First-principles data

Compound & Symmetry & Theory & Volume [Å³/atom] \\
\hline
BaSrBiCl & P4/mmm & PBEsol & 36.6 \\